(010) NbZr5C6 surface (C2/m), 14.7 Å thick film by HSE06 => calculated band gap 0.00 eV
boron monoselenide (P-3m1), 2D sheet, 2 layers thick by HSEsol (remark: doubtful: the cell may not be fully relaxed) => calculated band gap 3.19 eV
(10-10) TiWC2 surface (P31m), 5.9 Å thick film by HISS => calculated band gap 0.00 eV
RhFe2Ti, (110) thin film, approx. thickness 8 Å, Os instead of the outermost Fe by PBEsol => calculated band gap 0.00 eV
(100) AuPd5 surface (Cmmm), 7.8 Å thick film by r2SCAN => calculated band gap 0.00 eV
(100) Al3Co4Ta surface (I4/mmm), 10.2 Å thick film by r2SCAN => calculated band gap 0.00 eV
(100) Hf2Te surface (C2/m), 7.5 Å thick film by r2SCAN => calculated band gap 0.00 eV
(100) Ga3NbTi4 surface (I4/mmm), 10.9 Å thick film by PBEsol => calculated band gap 0.00 eV